rev-vdW-DF2 predicts that the band of the torsion of OH bonded to Hf (mixed with the motion of the slab's own bonds; one mode per cell) at the reacting site after the step O-Hf(C5H5)2Cl* + H2O → O-Hf(C5H5)2(OH)* + HCl (earlier: HfCp2Cl2 binds at O-H and loses Cl as HCl) on hydroxylated α-cristobalite SiO2(101) (single silanols, 4.9 OH/nm²) (computational cell 1.6 nm² in area) (remark: not checked against measurements; the product may have lower forms; less sure, as it couples to atoms that were held) has an infrared intensity I⊥ (per cell, field perpendicular to the surface plane) of 17 km/mol.